{"formula": "Pd2CaSi2(100) surface", "sg": "I4/mmm, tetragonal", "case": "slab thickness = 6.2 Å", "xc": "PBEsol", "work function Φ [eV]": 4.0}
{"formula": "NbSi2", "case": "(0001) film, about 13 Å thick, with Ta for the outermost Nb", "xc": "PBE", "work function Φ [eV]": 4.2}
{"formula": "Cu3Au-type Cu3Pt(111) surface", "case": "slab thickness = 6.5 Å", "xc": "PBEsol", "work function Φ [eV]": 5.1}
{"formula": "B1 indium nitride(110) surface", "case": "slab thickness = 11.5 Å", "xc": "PBE", "work function Φ [eV]": 4.4}
{"formula": "NiPdCo(11-20) surface", "sg": "P3m1, trigonal", "case": "slab thickness = 7.8 Å", "xc": "vdW-DF2", "work function Φ [eV]": 4.5}
{"formula": "ordered W0.5Mo0.5Si2(100) surface", "sg": "C2/m, monoclinic", "case": "slab thickness = 15.6 Å", "xc": "RPBE", "work function Φ [eV]": 4.3}
{"formula": "indium monotelluride (InTe)", "case": "substitutional iodine impurity at the tellurium site (ITe) in a sheet, with 25% iodine", "xc": "WC", "remark": "doubtful", "work function Φ [eV]": 4.2}
{"formula": "CaC2-type lanthanum dicarbide(110) surface", "case": "slab thickness = 5.6 Å", "xc": "PBE", "work function Φ [eV]": 2.2}
{"formula": "ordered Zr0.5Ti0.5Si(100) surface", "sg": "Pmn2_1, orthorhombic", "case": "slab thickness = 7.5 Å", "xc": "AM05", "work function Φ [eV]": 3.5}
{"formula": "Bi3Se4", "sg": "R-3m, rhombohedral", "case": "2D sheet, 2-layer stack", "xc": "PBE+D4", "work function Φ [eV]": 4.5}
{"formula": "MoW6(110) surface", "sg": "C2/m, monoclinic", "case": "slab thickness = 13.0 Å", "xc": "PBE", "work function Φ [eV]": 4.5}
{"formula": "aluminum (Al)", "case": "(311) slab, approximately 11 Å thick, with In on the outermost Al sites", "xc": "PBEsol", "remark": "doubtful", "work function Φ [eV]": 4.0}
{"formula": "CoAl6", "sg": "Immm", "case": "(010) surface, 9.4 Å film", "xc": "PBE", "work function Φ [eV]": 4.4}
{"formula": "IrRu", "case": "(110) slab, approximately 8 Å thick, {100} in cubic notation, with germanium replacing the outermost iridium", "xc": "LDA", "work function Φ [eV]": 4.8}
{"formula": "ordered Sn0.5Ge0.5(0001) surface", "sg": "P-6m2, hexagonal", "case": "H-terminated 14.1 Å slab", "xc": "WC", "work function Φ [eV]": 4.3}
{"formula": "orthorhombic Sn2Ni3(100) surface", "case": "slab thickness = 14.1 Å", "xc": "r2SCAN", "work function Φ [eV]": 4.6}